Calculated properties

We ran derived from AMSET without the carriers' screening of phonons (r2SCAN's bands fitted to HSE06's, with spin-orbit coupling), and from the phonons' Boltzmann equation (r2SCAN+rVV10) on Au₂InGaTe₄ (I222) (temperature: 300) and found that its ZT_max (p-type, T = 600 K, κph scaled from 300 K) is 1.26.
We ran derived from AMSET without the carriers' screening of phonons (r2SCAN's bands fitted to HSE06's, with spin-orbit coupling), and from the phonons' Boltzmann equation (r2SCAN+U) on Cd₂NiO₄ (P4₁22) (temperature: 300) and found that its ZT_max (p-type, T = 600 K, κph scaled from 300 K) is 0.21.
When CuAu₃Ga₃AlTe₈ (P4̄) is calculated with derived from AMSET without the carriers' screening of phonons (r2SCAN's bands fitted to HSE06's, with spin-orbit coupling), and from the phonons' Boltzmann equation (r2SCAN+rVV10), the ZT_max (p-type, T = 600 K, κph scaled from 300 K) is 2.52.
We ran derived from AMSET without the carriers' screening of phonons (r2SCAN's bands fitted to HSE06's, with spin-orbit coupling), and from the phonons' Boltzmann equation (r2SCAN+rVV10) on Zn2AuGaTe4 (I-42m) (temperature: 300) and found that its ZT_max (p-type, T = 600 K, κph scaled from 300 K) is 0.96.